With rev-vdW-DF2, we obtain for the reaction WO(CH3)F3* → WOF3* + CH3* on W(110) a tungsten-carbon distance in the activated complex (bond being broken) of 2.82 Å, a magnitude of the imaginary vibrational wavenumber at the saddle point, slab kept rigid of 136 1/cm, a q_ads(TS), net Bader charge of -1.85 e and a ΔE_ZPE‡ for the forward reaction of -0.06 eV.